{"compound": "non-crystalline Ga-Zn oxide of metal composition Ga:Zn = 1:1", "system": "11 non-hydroxyl O atoms (those within 4 Å of the defect) at interstitial H (charge -1; as a hydroxyl; nearest metals Ga at 2.5 Å, Ga at 2.6 Å, Zn at 2.6 Å, Zn at 2.9 Å and Zn at 3.4 Å)", "method": "r²SCAN", "remark": "not checked against measurements; a learned potential made the glass; metals trap two of the electrons; includes a lasting rearrangement of the glass; without the cell's charged background, about 0.2 eV higher per unit of positive charge", "average initial-state O 1s BE shift vs. the same atoms in the defect-free cell [eV]": 0.02}